[harmonic transition-state theory on RPBE//rev-vdW-DF2] surface step Co(CO)₃(NO)(ads) → Co(CO)₂(NO)(ads) + CO(ads) on Al/Co-terminated CoAl(110) with a preadsorbed C₂H₅ coverage of 3.3 nm⁻², surface cell area 0.91 nm² (remark: the saddle has no imaginary mode on a rigid slab; may be too fast, as any rise to the separated fragments isn't counted; further bonds break past the saddle): log10 of the forward rate constant in s⁻¹ (200 °C) = 9.7, log10 of the forward rate constant in s⁻¹ (300 °C) = 10.2, log10 of the forward rate constant in s⁻¹ (400 °C) = 10.5, log10 of the reaction probability per collision from the gas (300 °C, if the layer doesn't block it) = -0.7
[DFT (LDA)] rock salt GaN with Be on 25% of the cation sites and Hf on 25% of the cation sites, stress-free, one quasi-random Ga24Be12Hf12N48 cell (remark: the same calculation in r2SCAN+rVV10 missed its lab check): energy relative to the wurtzite phase = 388.0 meV per formula unit